DFT-r2SCAN gives chalcopyrite BeGeAs₂ a cell volume per atom of 19.8 Å³/atom.